PBEsol run on trigonal YSc2Ga3N6 [P-3m1] finished: minimum optical phonon frequency ω_min at the Γ point (imaginary modes negative) = -76.00 1/cm